Computed values

1. orthorhombic PtSi [Pnma], As substituting for Si, 1 in 16: r²SCAN substitution energy 1.24 eV
2. CoSbS [P213], N substituting for S, 1 in 8: GGA-PBEsol substitution energy 3.06 eV
3. cubic GaN, Se$_\text{N}$, 1 in 16: RPBE (remark: doubtful) substitution energy 1.99 eV
4. Al2CS [P3m1], Sn substituting for Al (4-fold site), 1 in 18: GGA-PBEsol substitution energy 3.28 eV
5. C49 TiSi2 [Cmcm], Ta substituting for Ti, 1 in 10: LDA substitution energy 0.81 eV
6. vacancy-ordered double perovskite Cs$_{2}$SnCl$_{6}$, Al$_\text{Sn}$, 1 in 4: MACE-MPA-0 (machine-learned potential) substitution energy -1.23 eV
7. TaNbN [#157], S$_\text{N}$ (site 1 of 2), 1 in 9: r²SCAN substitution energy 2.97 eV
8. HfZr [P-6m2], Nb substituting for Zr, under -3% of biaxial strain in the (0001) plane, 1 in 18: PET-OMat-S (machine-learned potential) substitution energy 0.31 eV
9. Zn$_{3}$InGaO$_{6}$ [#160], Mg$_\text{In}$, 1 in 4: vdW-DF-cx (remark: doubtful: it includes the strain energy of another functional's geometry) substitution energy -0.47 eV
10. PbSn$_{2}$C$_{3}$ [#156], Al$_\text{Sn}$ (site 2 of 2), 1 in 8: GGA-PBEsol substitution energy -0.53 eV
11. CdZnS2 [R3m], Ga substituting for Zn, 1 in 7: PET-OMat-S (machine-learned potential) substitution energy 0.87 eV
12. TiTaSi$_{2}$ [#71], Ge$_\text{Si}$, 1 in 16: PET-MAD-S 1.6 (machine-learned potential) substitution energy 0.11 eV
13. HfTa$_{2}$Nb$_{3}$N$_{6}$ [#6], Pb$_\text{Nb}$ (site 1 of 3), 1 in 6: GGA-PBEsol substitution energy 5.94 eV
14. rock-salt TiC [Fm-3m], B substituting for C, 1 in 16: SevenNet-l3i5 (machine-learned potential) substitution energy 0.84 eV
15. ordered GaP$_{0.5}$As$_{0.5}$ [#160], Ge$_\text{As}$ (site 1 of 2), 1 in 8: GGA-PBEsol substitution energy 1.11 eV
16. WReO$_{6}$ [#123], Ta$_\text{W}$, 1 in 4: PET-MAD-S 1.6 (machine-learned potential) substitution energy -1.75 eV
17. MgZn$_{2}$S$_{3}$ [#156], Se$_\text{S}$ (site 5 of 6), 1 in 24: PBE+D3(BJ) (remark: doubtful: it includes the strain energy of another functional's geometry) substitution energy 0.72 eV
18. Nb$_{2}$Cd$_{3}$P$_{4}$ [#215], Mg$_\text{Cd}$, 1 in 12: GGA-PBEsol substitution energy -0.82 eV
19. HfSnO$_{4}$ [#141], substitutional vanadium on the Hf site, 1 in 4: GGA-PBE substitution energy 4.91 eV
20. InGa$_{2}$AlO$_{6}$ [#8], Zn$_\text{Ga}$ (4-fold site), 1 in 8: r²SCAN (remark: doubtful: it includes the strain energy of another functional's geometry) substitution energy 3.08 eV
21. ordered Al$_{0.5}$Ga$_{0.5}$P [#115], Cd$_\text{Al}$, 1 in 8: GGA-PBE (remark: doubtful) substitution energy 1.96 eV
22. C15 TaCo$_{2}$, Pd$_\text{Co}$, 1 in 16: GGA-PBE substitution energy 0.60 eV
23. MgCd$_{2}$Zn$_{3}$O$_{6}$ [#8], In$_\text{Cd}$ (site 2 of 2), 1 in 6: r2SCAN+SOC (remark: doubtful: it includes the strain energy of another functional's geometry) substitution energy -0.66 eV
24. ordered WSe$_{1.5}$Te$_{0.5}$ [#8], Cr$_\text{W}$ (site 1 of 3), 1 in 8: GGA-PBE (remark: doubtful: it includes the strain energy of another functional's geometry) substitution energy 0.53 eV
25. ordered Hf$_{0.75}$Zr$_{0.25}$O$_{2}$ [#38], Y$_\text{Hf}$ (site 1 of 2), 1 in 6: GGA-PBEsol (remark: doubtful: it includes the strain energy of another functional's geometry) substitution energy 2.35 eV
26. TiSiC$_{2}$ [#156], Nb$_\text{Ti}$ (site 3 of 4), 1 in 12: GGA-PBE (remark: doubtful: it includes the strain energy of another functional's geometry) substitution energy 0.92 eV
27. MnB$_{2}$ [#191], Mo$_\text{Mn}$, 1 in 8: MACE-MPA-0 (machine-learned potential) substitution energy 0.31 eV
28. MgBrI, Te$_\text{I}$ in a sheet, 1 in 12: revPBE+D3(BJ) substitution energy 2.77 eV
29. Nb$_{3}$AlCN$_{3}$ [#25], P$_\text{C}$, 1 in 4: SevenNet-l3i5 (machine-learned potential) substitution energy 0.55 eV
30. La3ScGe3 [P-6m2], Mg substituting for Sc, 1 in 4: GGA-PBE substitution energy -0.08 eV
31. TaRe [#65], Ag$_\text{Re}$, 1 in 16: PET-OMat-S (machine-learned potential) substitution energy 1.74 eV
32. Ge$_{2}$TiSnO$_{6}$ [#160], Hf$_\text{Ti}$, 1 in 4: SevenNet-l3i5 (machine-learned potential) substitution energy -1.62 eV